When an AgBiF4(1 0 1) slab (P4/mmm) (t_film = 13.0 Å) is calculated with r2SCAN, the calculated minimum direct band gap is 2.396 eV.
We ran PBEsol on a substitutional Ca impurity at the La site (Ca_La) in La2ZnGe (Fm-3m) (1 out of 16) and found that its cell length a is 7.362 Å, its mean distance between the dopant and its 8 nearest neighbours is 3.159 Å and its volumetric strain based on volume per atom is -0.354 %.